{"compound": "Sc5GeS5", "space_group": "C2/m", "system": "Cl substituting for S (site 2 of 3), 1 in 20", "method": "BEEF-vdW", "remark": "doubtful: it includes the strain energy of another functional's geometry", "ΔE_sub [eV]": 0.55}
{"compound": "orthorhombic ordered AlP0.25As0.75", "space_group": "No. 31", "system": "point defect Zn_Al (site 3 of 4), 1 of 16 replaced", "method": "SevenNet-0 (machine-learned potential)", "ΔE_sub [eV]": 0.58}
{"compound": "tetragonal Ge6Si3C", "space_group": "No. 119", "system": "point defect B_C, 1 of 5 replaced", "method": "HSE06", "ΔE_sub [eV]": -1.34}
{"compound": "tetragonal Ti8Co3Ag intermetallic", "space_group": "No. 123", "system": "point defect Cu_Ag, 1 of 4 replaced", "method": "r2SCAN", "remark": "doubtful", "ΔE_sub [eV]": 0.04}